DFT results

Sc2MoO6 (P321) by DD-r2SCANH with spin-orbit coupling -> calculated band gap 4.1 eV
ReTeS (F-43m) by r²SCAN -> density 8.83 g/cm³, energy above competing phases -12 meV/atom, cohesive energy 4.64 eV/atom
Al16Hf7PO39N (P1) by r2SCAN0 -> energy of formation -3.3 eV/atom
Mo17FeSi36 (P4/mmm) by r²SCAN -> bulk modulus 215 GPa
Li2Mo2O7 (P-1) by r2SCAN+U+rVV10 -> volume 11 Å³/atom
gamma-NaAlO2 (001) by r²SCAN -> surface energy 1.6 J/m2
Ba4Zr4Al14Te (P2/m) by r²SCAN -> shear modulus 28 GPa, Young's modulus 66 GPa
Cs2NaSb (P6_3/mmc) by HSE06+D3 -> calculated band gap 1.2 eV
Pt3Ag2Au3B (21-30) (P-62m) by r²SCAN (remark: perhaps lowered by a distortion) -> surface energy 0.8 J/m2
MnRuIrSn (P42/mmc) by r²SCAN -> shear modulus 89 GPa, Young's modulus 233 GPa
Ni4Ga3Ge (Im-3m) by r²SCAN -> calculated band gap 0.0 eV
Sr3MgCdAs2Se2 (R3m) by an optimally tuned hybrid with spin-orbit coupling -> calculated band gap 2.2 eV
HfZrSi2O8 (I-4m2) by r²SCAN -> volume 11 Å³/atom
Tl2PuO4 (Pbam) by r²SCAN (remark: the magnetic order is undecided) -> largest atomic moment 1.91 μB, magnetisation 0.18 T
KAc2SbTe2 (P-3m1) by r2SCAN+rVV10 -> energy of formation -1.7 eV/atom
Fe7Rh6 (R-3) by r²SCAN -> largest atomic moment 3.24 μB, magnetisation 1.76 T, size of the spin polarisation at Fermi level 31 %, lead of parallel spins over the best other order 48 meV per magnetic atom